DFT results

surface reaction NH3(ads) + F(ads) → NH2(ads) + HF(ads) on Al/Rh-terminated RhAl(110) by harmonic transition-state theory on RPBE//rev-vdW-DF2 (remark: a lower minimum lies just before the saddle) -> log10 of the forward rate constant in site⁻¹ s⁻¹ at 200 °C and unit coverages -0.3, log10 of the forward rate constant in site⁻¹ s⁻¹ at 300 °C and unit coverages 1.7, log10 of the forward rate constant in site⁻¹ s⁻¹ at 400 °C and unit coverages 3.1
ZnGaInO4 in P2/m, Sn_{In}-V_{Ga} complex, Ga and Zn ordered in rows, charge -2, on the In site with 6 O at 2.17 to 2.23 Å, atom: O with 1 Sn at 2.03 Å and 2 In at 2.13 Å, 2.0 Å from the defect by PBEsol ΔSCF on r2SCAN geometries (remark: such values missed their lab check) -> oxygen 1s core-electron binding energy minus its value at the same site in the defect-free lattice -1.03 eV, O 1s XPS chemical shift vs. the mean of all oxygen sites in the defect-free crystal -1.16 eV